Simulation summary

According to r2SCAN+rVV10 with HSE06 band edges, Fd-3m YNi2(111) on P-3m1 BaMg2Sb2(0001) (remark: this method failed a lab check: a barrier's change between two metals on one substrate) has an electron Schottky barrier of 0.39 eV and a hole Schottky barrier of 0.77 eV. According to r2SCAN with HSE06 band edges, the La2Sn5/GaN (10-10) metal-semiconductor junction (remark: this method failed its lab check) has an electron Schottky barrier of 0.78 eV and a hole Schottky barrier of 2.37 eV. At the r2SCAN+rVV10 with HSE06 band edges level, orthorhombic Pt3Ge2 (100) deposited on orthorhombic ThSe2 (001) (remark: this method failed a lab check: a barrier's change between two metals on one substrate) shows an electron Schottky barrier of 0.35 eV and a hole Schottky barrier of 0.70 eV. In the lab, Be on Si shows a Schottky barrier for electrons of 0.75 eV (lightly doped n-type, diode saturation current) and a Schottky barrier for holes of 0.56 eV (p-type). At the r2SCAN with HSE06 band edges level, the Be/Si (111) metal-semiconductor junction shows an electron Schottky barrier of 0.76 eV and a hole Schottky barrier of 0.36 eV.